Simulation summary

Crystal  Case  Method  Density of states within about 0.2 eV of the Fermi level [states/eV per atom]
AlB2-type YB2(10-11)  6.8 Å thick film  r²SCAN  0.388